PET-OMat-S (machine-learned potential) run on NbRuNiAl (space group I-4m2) finished: formation energy = -0.43 eV/atom
r2SCAN run on tetragonal PdKLiH2 (space group I4mm, No. 107) finished: density = 3.148 g/cm³, mean distance to the nearest neighbour = 2.031 Å, lattice constant a = 3.519 Å, lattice constant c = 13.16 Å, mean distance from the Li site to its 5 nearest neighbours = 2.606 Å
r2SCAN run on tetragonal ordered Ba0.75Ca0.25Se (space group P4/mmm, No. 123) finished: lowest optical phonon at the zone centre (negative if imaginary) = 40.10 cm⁻¹, mean electronic relative permittivity = 4.847, long-wavelength refractive index (mean over directions) = 2.202, birefringence (extraordinary less ordinary index) = 0.002
PBEsol run on SrLa2PbO6 (space group R-3) finished: static dielectric constant = 18.2
PBEsol run on monoclinic Ba4AsI5 (space group C2/m, No. 12), at the lattice parameters of Pb4AsI5 finished: computed smallest direct gap = 0.972 eV
HSE06 run on monoclinic CdK2Br2Cl2 (space group C2/m, No. 12), ε_biax = -2.25% in the (001) plane finished: lattice constant a = 14.36 Å, lattice constant b = 4.090 Å, lattice constant c = 8.376 Å, density = 3.262 g/cm³, mean distance to the nearest neighbour = 2.835 Å, shortest distance from Br to its first shell of neighbours = 2.842 Å
r2SCAN run on tetragonal AlGaScN3 (space group I4mm, No. 107), -1.6% axial strain in the [001] direction finished: energy relative to the unstrained cell = 2.323 meV/atom, uniaxial stress, positive in tension = -4.721 GPa
sX-LDA run on wurtz-stannite Cu2MgSiS4, ε_biax = -3.6% in the (010) plane finished: computed band gap = 3.04 eV; vs lab value: unstrained Cu2MgSiS4 (orthorhombic, Pmn21): band gap = 3.2 eV
MACE-MPA-0 (machine-learned potential) run on orthorhombic PtIrMoTa (space group Pmmm, No. 47) finished: lowest optical phonon at the zone centre (negative if imaginary) = 75.88 cm⁻¹
mBEEF run on orthorhombic ordered CaSn2Se0.5S2.5 (space group Cmmm, No. 65) finished: volume = 25.1 Å³/atom
PBEsol run on orthorhombic ordered Zn0.25Cd0.75Se0.5Te0.5 (space group Cmm2, No. 35) finished: lowest optical phonon at the zone centre (negative if imaginary) = 35.56 cm⁻¹, mean lattice thermal conductivity at 300 K = 4.018 W/(m K), mean lattice thermal conductivity at 300 K with a single isotope of each element = 4.069 W/(m K)
r2SCAN run on rhombohedral ordered Mg0.4Hg0.2Zn0.4Te (space group R3m, No. 160) finished: hole mass (harmonic mean over directions) = 0.268 m_e
r2SCAN+D3(BJ) run on SrHfO3 (space group C2/m) finished: static dielectric constant = 12.1; vs lab value: SrHfO3 (Pnma): static permittivity = 28 (single crystal)
N12-SX run on cubic VRbN2 (space group Fd-3m, No. 227) finished: computed band gap = 1.34 eV
r2SCAN+D3(BJ)-ATM run on Au2InGaO4 (space group Pmma) (remark: doubtful: the gap is so narrow that the bands may be crossed or inverted) finished: computed band gap = 0.14 eV
r2SCAN run on rhombohedral LaGaO3 (space group R-3c), -2% uniaxial strain along [0001] finished: lowest optical phonon at the zone centre (negative if imaginary) = 69.36 cm⁻¹, mean lattice thermal conductivity at 300 K = 5.303 W/(m K), lattice thermal conductivity across the c axis at 300 K = 4.926 W/(m K), lattice thermal conductivity along the c axis at 300 K = 6.056 W/(m K), mean lattice thermal conductivity at 300 K with a single isotope of each element = 5.312 W/(m K)
OFR2 run on cubic InCu4Lu (space group F-43m, No. 216), ε_biax = +2.4% in the (001) plane finished: density of states within about 0.2 eV of the Fermi level = 0.113 states/eV per atom, energy relative to the unstrained cell = 10.21 meV/atom, mean in-plane stress, positive in tension = 4.391 GPa
GW (G₀W₀@r2SCAN) run on monoclinic ScYSrTe4 (space group P2/m, No. 10), ε_biax = +1.6% in the (001) plane finished: computed band gap = 1.83 eV
HSE06 run on monoclinic PbCdSe2 (space group C2/m, No. 12) (remark: doubtful: it includes the strain energy of another functional's geometry) finished: energy of mixing from PbSe and CdSe in the Fm-3m structure = -8.055 meV/atom
PBEsol run on Na2Mg2SbP (space group P4/nmm), 2 + 2 superlattice finished: hole mass (harmonic mean over directions) = 0.433 m_e, shear modulus (Hill average) = 19.12 GPa, Young's modulus (Hill average) = 48.24 GPa, elastic constant C11 = 73.19 GPa, elastic constant C12 = 6.76 GPa, elastic constant C13 = 20.43 GPa
HSE06 run on hexagonal TiGe (space group P6_3/mmc, No. 194) finished: formation energy = -0.49 eV/atom
PBEsol run on tetragonal HfY2N3 (space group I4/mmm, No. 139) finished: lowest optical phonon at the zone centre (negative if imaginary) = 143.6 cm⁻¹, resistivity from phonons at 300 K (in the basal plane) = 16.16 μΩ cm, resistivity from phonons at 300 K (along c) = 15.54 μΩ cm, electron-phonon coupling constant λ = 0.398, electrons' mean free path at 300 K = 10.25 nm
r2SCAN run on orthorhombic HfMgGeO5 (space group Cmc2_1, No. 36) finished: mean electronic relative permittivity = 3.593, long-wavelength refractive index (mean over directions) = 1.895
HSE06 run on monoclinic ordered Sr0.5Ca0.5YAu2Zn2 (space group C2/m, No. 12), ε_biax = -2.4% in the (001) plane finished: computed band gap = 0.00 eV